Compound & Case & Functional & Remark & Result \\
\hline
a-HfO$_2$ surface covered with fluorine at 6.7 atoms/nm² & tricarbonyl(2,3-dimethylbutadiene)ruthenium adsorbed, 1.19 nm² cell, gas at 10 Pa & transition-state theory on HSE06-D3(BJ)//r2SCAN+rVV10 & not checked against measurements; one patch of a glass that a learned potential made; the slab has a lower form & log10 θ$_{mol}$,eq (fractional, non-reactive) at 250 °C -3.8 \\
clean (0001) facet of Ru & tris(tert-butoxy)(hydroxy)silane adsorbed on a full inhibitor layer of aniline (bound by aniline → C6H6N* + ½ H2; 1.9 per nm²), 1.57 nm² cell, gas at 10 Pa & transition-state theory on rev-vdW-DF2//r2SCAN+rVV10 & not checked against measurements; with estimated vibrations & log10 θ$_{mol}$,eq (fractional, non-reactive) at 250 °C -3.4 \\
clean (110) facet of W & tetrakis(dimethylamido)hafnium adsorbed on a full inhibitor layer of butanethiol (bound by BuSH → C4H9S* + ½ H2; 6.1 per nm²), 1.48 nm² cell, gas at 10 Pa & transition-state theory on optB88-vdW//r2SCAN+rVV10 & not checked against measurements; with estimated vibrations & log10 θ$_{mol}$,eq (fractional, non-reactive) at 250 °C -9.6 \\
amorphous SiO$_2$ with 4.1 OH per 100 Å² of surface & MoCl5 adsorbed on a full inhibitor layer of octylphosphonic acid (bound by OctPO3H2 + OH* → PC8H18O3* + H2O; 4.1 per nm²), less one molecule per cell,, 1.45 nm² cell, gas at 10 Pa & transition-state theory on r2SCAN+rVV10 & not checked against measurements; one patch of a glass that a learned potential made; the reference layer relaxed to a lower form; the slab has a lower form; with estimated vibrations & log10 θ$_{mol}$,eq (fractional, non-reactive) at 400 °C -7.7 \\
bare TiN(100) & RuO4 adsorbed on a full inhibitor layer of butanoic acid (bound by nPrCOOH → C4H7O2* + ½ H2; 5.6 per nm²), less one molecule per cell,, 1.78 nm² cell, gas at 10 Pa & transition-state theory on optB88-vdW//r2SCAN+rVV10 & not checked against measurements; with estimated vibrations & log10 θ$_{mol}$,eq (fractional, non-reactive) at 250 °C 0.0 \\
bare Cu(111) & (2,4-dimethylpentadienyl)(ethylcyclopentadienyl)ruthenium adsorbed on a full inhibitor layer of butanethiol (bound by BuSH → C4H9S* + ½ H2; 6.1 per nm²), less one molecule per cell,, 1.48 nm² cell, gas at 10 Pa & transition-state theory on r2SCAN+rVV10 & not checked against measurements; with estimated vibrations & log10 θ$_{mol}$,eq (fractional, non-reactive) at 250 °C -9.7 \\